First-principles data

Cl2 Cs2 I2 Yb1 (space group #139), (001) face by r2SCAN+rVV10 -> ionization potential 2.6 eV